{"formula": "ScCuZnAl", "sg": "F-43m", "case": "Mn substituting for Sc, 1 in 8", "xc": "MACE-MPA-0 (machine-learned potential)", "energy of substitution [eV]": 1.74}
{"formula": "C15 NbCr2", "sg": "Fd-3m", "case": "Sn substituting for Cr, 1 in 16", "xc": "rVV10", "remark": "doubtful: it includes the strain energy of another functional's geometry", "energy of substitution [eV]": 0.68}
{"formula": "Y3Rh9Sn3Si2 (yttrium rhodium tin silicide)", "sg": "P-62m", "case": "Sc_Y center, 1 in 6", "xc": "DFT-r2SCAN", "energy of substitution [eV]": 0.20}
{"formula": "BiO2 (bismuth oxide)", "sg": "Pnna", "case": "Ge_Bi center (site 1 of 2), 1 in 16", "xc": "DFT-r2SCAN", "energy of substitution [eV]": 0.81}
{"formula": "MgCd2ZnO4 (magnesium cadmium zinc oxide)", "sg": "Cm", "case": "Al_Mg center (site 1 of 2), 1 in 4", "xc": "DFT-HSE06", "remark": "doubtful: it includes the strain energy of another functional's geometry", "energy of substitution [eV]": -0.97}
{"formula": "Sc-Pt-Au compound Sc3Pt2Au", "sg": "P4/mmm", "case": "Cu_Pt center, 1 in 8", "xc": "OFR2", "remark": "doubtful: it includes the strain energy of another functional's geometry", "energy of substitution [eV]": 1.73}
{"formula": "MgCu2SiSe4", "sg": "Pmn21", "case": "Pb substituting for Si, 1 in 4", "xc": "DFT-PBEsol", "energy of substitution [eV]": 1.19}
{"formula": "La-Zn-In compound LaZn3In", "sg": "C2/m", "case": "Ga_Zn center (4-fold site), 1 in 18", "xc": "vdW-DF2", "remark": "doubtful: it includes the strain energy of another functional's geometry", "energy of substitution [eV]": -0.10}
{"formula": "Al2Ge2O7", "sg": "P21/m", "case": "Sb_Ge center (site 1 of 2), 1 in 8", "xc": "DFT (LDA)", "remark": "doubtful: it includes the strain energy of another functional's geometry", "energy of substitution [eV]": 2.36}
{"formula": "MnNiF6 (manganese nickel fluoride)", "sg": "R-3", "case": "Mg_Mn center, 1 in 4", "xc": "optB88-vdW", "energy of substitution [eV]": -0.28}
{"formula": "Mg-Au-Cu compound MgAu3Cu", "sg": "C2/c", "case": "Pb_Mg center, 1 in 6", "xc": "OFR2", "remark": "doubtful: it includes the strain energy of another functional's geometry", "energy of substitution [eV]": 1.76}
{"formula": "BaNb7O9 (barium niobium oxide)", "sg": "P4/mmm", "case": "Bi_Nb center (site 3 of 3), 1 in 14", "xc": "DFT-r2SCAN", "energy of substitution [eV]": 5.10}
{"formula": "Bi2Sb2STe5", "sg": "P-1", "case": "P_Sb center, 1 in 6", "xc": "PET-OMat-S+D3(BJ) (machine-learned potential)", "energy of substitution [eV]": 0.90}
{"formula": "Mg3V2O8", "sg": "Cmce", "case": "Pt substituting for V, 1 in 4", "xc": "DFT-PBEsol", "remark": "doubtful: the cell isn't fully relaxed", "energy of substitution [eV]": 10.48}
{"formula": "In3Ga5As7Sb", "sg": "P1", "case": "Pb_Ga center (site 2 of 5), 1 in 10", "xc": "r2SCAN+SOC", "remark": "doubtful: it includes the strain energy of another functional's geometry", "energy of substitution [eV]": 1.45}
{"formula": "Ag3AsS4", "sg": "Pmn21", "case": "Te_S center (site 1 of 3), 1 in 16", "xc": "DFT (LDA)", "remark": "doubtful: it includes the strain energy of another functional's geometry", "energy of substitution [eV]": 0.72}
{"formula": "Ti2GaN", "sg": "P63/mmc", "case": "Ge substituting for Ga, 1 in 8", "xc": "r2SCAN+rVV10", "energy of substitution [eV]": -0.03}
{"formula": "Ba-Ir-Cu compound Ba2IrCu", "sg": "R3m", "case": "Pt_Cu center, 1 in 7", "xc": "r2SCAN+SOC", "remark": "doubtful: it includes the strain energy of another functional's geometry", "energy of substitution [eV]": -1.16}
{"formula": "Mg-Ga compound Mg3Ga", "sg": "Pmmn", "case": "Sn_Ga center, 1 in 8", "xc": "DFT-PBEsol", "energy of substitution [eV]": -0.03}
{"formula": "Hf4CuSi", "sg": "P4/mcc", "case": "Nb substituting for Hf, 1 in 16", "xc": "DFT-HSE06", "energy of substitution [eV]": 0.07}
{"formula": "Nb-Pt-Zn compound NbPt9Zn2", "sg": "P4/mmm", "case": "Li_Zn center, 1 in 4", "xc": "r2SCAN+SOC", "remark": "doubtful: it includes the strain energy of another functional's geometry", "energy of substitution [eV]": -0.12}
{"formula": "CrB-type ZrSi", "case": "Zn_Si center, 1 in 12", "xc": "DFT-HSE06", "energy of substitution [eV]": 0.95}
{"formula": "HfZr4TiN6 (hafnium zirconium titanium nitride)", "sg": "P4mm", "case": "C_N center (site 6 of 6), 1 in 24", "xc": "r2SCAN+SOC", "remark": "doubtful: it includes the strain energy of another functional's geometry", "energy of substitution [eV]": 1.45}
{"formula": "pyrite-type PdN2", "case": "Ca_Pd center, 1 in 8", "xc": "DFT-PBEsol", "remark": "doubtful", "energy of substitution [eV]": -2.42}